RPBE//r2SCAN+rVV10 run on reconstructed hydroxylated tetragonal SrTiO3(001), SrO-terminated, with OH bridging two Sr and lattice OH, after replacing 5.0 OH per nm² by Cl, reaction OH(surface) + 1/2 Cl2(g) → Cl(surface) + 1/2 O2(g) + 1/2 H2(g), 1.21 nm² cell (remark: not checked against measurements; a rebuilt layer, which a real surface needn't reach) finished: mean reaction energy (from zero up to this coverage) = 0.60 eV